Calculated properties

ZrTi₅Mn₄ intermetallic [P4/mmm] | DFT (r2SCAN) | first-neighbor distance r(Ti–Mn) 2.55 Å | minimum Zr–Zr interatomic distance 3.02 Å
Y₃MnGa₁₂ intermetallic [P4/mmm] | DFT (r2SCAN) | minimum Ga–Ga interatomic distance 2.77 Å | first-neighbor distance r(Mn–Ga) 2.77 Å | first-neighbor distance r(Y–Ga) 2.96 Å
lanthanum palladium gallium germanide LaPdGaGe₂ [I4̄m2] | DFT (r2SCAN) | minimum Ge–Ge interatomic distance 2.50 Å | first-neighbor distance r(Ga–Ge) 2.57 Å | first-neighbor distance r(Pd–Ge) 2.57 Å | first-neighbor distance r(La–Ge) 3.35 Å
yttrium oxide [P2₁/m] | DFT (r2SCAN) | first-neighbor distance r(Y–O) 2.19 Å
yttrium rhodium platinum silicide YRhPtSi₂ [I4̄m2] | DFT (r2SCAN) | minimum Si–Si interatomic distance 2.35 Å | first-neighbor distance r(Pt–Si) 2.43 Å | first-neighbor distance r(Rh–Si) 2.43 Å | first-neighbor distance r(Y–Si) 3.09 Å
calcium silver zinc fluoride CaAg₂ZnF₈ [P1̄] | DFT (r2SCAN) | first-neighbor distance r(Zn–F) 1.98 Å | first-neighbor distance r(Ag–F) 2.08 Å | first-neighbor distance r(Ca–F) 2.21 Å
H2 O1 Sr1 V1 [I4/mcm] | DFT (r2SCAN) | first-neighbor distance r(V–H) 1.84 Å | first-neighbor distance r(V–O) 2.09 Å | first-neighbor distance r(Sr–O) 2.60 Å
La4 P1 S2 Sn1 [P2/m] | r²SCAN+rVV10 | first-neighbor distance r(La–S) 2.99 Å | first-neighbor distance r(La–P) 3.03 Å | first-neighbor distance r(La–Sn) 3.11 Å
Li3CrF6 [Pna21] | r²SCAN+U | first-neighbor distance r(Li–F) 1.86 Å | first-neighbor distance r(Cr–F) 1.89 Å
cesium plutonium sulfide Cs₃PuS₃ [P1̄] | r²SCAN+rVV10 | first-neighbor distance r(Pu–S) 2.60 Å | first-neighbor distance r(Cs–S) 3.34 Å
HfZrCo₂ intermetallic [Fm3̄m] | DFT (r2SCAN) | first-neighbor distance r(Hf–Co) 2.76 Å | first-neighbor distance r(Zr–Co) 2.76 Å
Tl2Ag2PuSe4 [C2/m] | r²SCAN+rVV10 | first-neighbor distance r(Ag–Se) 2.61 Å | first-neighbor distance r(Pu–Se) 2.85 Å | first-neighbor distance r(Tl–Se) 3.29 Å
ScPd2Ge [Cmcm] | DFT (r2SCAN) | first-neighbor distance r(Pd–Ge) 2.52 Å | first-neighbor distance r(Sc–Ge) 2.85 Å
TiCo₄Zn₃ intermetallic [I4/mmm] | DFT (r2SCAN) | first-neighbor distance r(Co–Zn) 2.48 Å | first-neighbor distance r(Ti–Co) 2.52 Å
Bi4CuTe7 [P-3m1] | r²SCAN+rVV10 | first-neighbor distance r(Cu–Te) 2.84 Å | first-neighbor distance r(Bi–Te) 3.04 Å
barium americium titanium oxide Ba₂AmTiO₆ [Fm3̄m] | DFT (r2SCAN) | first-neighbor distance r(Ti–O) 1.98 Å | first-neighbor distance r(Am–O) 2.21 Å | first-neighbor distance r(Ba–O) 2.96 Å
SrMg₂Ag₉ intermetallic [R3̄m] | DFT (r2SCAN) | minimum Ag–Ag interatomic distance 2.72 Å | first-neighbor distance r(Mg–Ag) 3.12 Å | first-neighbor distance r(Sr–Ag) 3.23 Å
mercury neptunium tin bromide HgNpSnBr₆ [P312] | r²SCAN+rVV10 | first-neighbor distance r(Np–Br) 2.78 Å | first-neighbor distance r(Sn–Br) 2.96 Å | first-neighbor distance r(Hg–Br) 3.42 Å
Ba₂PtAuZn intermetallic [P2₁/m] | DFT (r2SCAN) | first-neighbor distance r(Pt–Zn) 2.56 Å | first-neighbor distance r(Au–Zn) 2.65 Å | first-neighbor distance r(Ba–Pt) 3.18 Å
LiBaUTe3 [Cmcm] | r²SCAN+rVV10 | first-neighbor distance r(Li–Te) 2.76 Å | first-neighbor distance r(U–Te) 3.14 Å | first-neighbor distance r(Ba–Te) 3.47 Å
cobalt nickel silicide CoNi₇Si₈ [P1̄] | DFT (r2SCAN) | first-neighbor distance r(Co–Si) 2.24 Å | first-neighbor distance r(Ni–Si) 2.25 Å
Ca3TeO6 [R-3] | DFT (r2SCAN) | first-neighbor distance r(Te–O) 1.93 Å | first-neighbor distance r(Ca–O) 2.29 Å
CdGaIO6 [P-31c] | DFT (r2SCAN) | first-neighbor distance r(I–O) 1.89 Å | first-neighbor distance r(Ga–O) 1.98 Å | first-neighbor distance r(Cd–O) 2.32 Å
scandium hafnium titanium nitride Sc₂HfTiN₄ [P2/m] | DFT (r2SCAN) | first-neighbor distance r(Ti–N) 2.18 Å | first-neighbor distance r(Hf–N) 2.21 Å | first-neighbor distance r(Sc–N) 2.23 Å